Calculations on Pb3ZrHf2O9 in No. 6 with PBE yield an average electron effective mass of 0.34 mₑ.